First-principles data

Task: estimate the r2SCAN+rVV10 on rev-vdW-DF2 geometries result for an ordered monolayer of the carboxylic acid C19H38O2 (R-COOH → RCOO* + ½ H2, R = octadecyl) on clean Co(0001) (4.76 molecules per square nanometre, with 1 in the computational cell) (remark: not checked against measurements; uncertain by about 0.2 μB).
Answer: change in the ferromagnetic slab's spin moment on coating 0.2 μB per molecule